{"compound": "molybdenum sulfide MoS2", "system": "ultrathin sheet", "method": "PW91", "ionization energy [eV]": 6.0}